DFT results

AlInN2 [P3m1]
functional: PBE0@PBE
theoretical band gap Eg: 2.68 eV
experiment: Al0.5In0.5N (alloy, wurtzite, P63mc): optical gap = 2.56 eV (film, sputtered on sapphire, degenerate n-type 10^20-10^21 cm-3, Burstein-Moss shifted)

MnFe6Pt [Cmmm], at 1.5 GPa
functional: DFT-PBE
theoretical band gap Eg: 0.00 eV

Se2Te3Zn5 [I-4m2]
functional: hybrid DFT (HSE06)
theoretical band gap Eg: 1.85 eV

MgO2Zn [P-4m2], (001) in-plane biaxial strain of -2%
functional: PBEsol0
theoretical band gap Eg: 4.41 eV
experiment: Mg0.5Zn0.5O (alloy): band gap = 4.5 eV (film)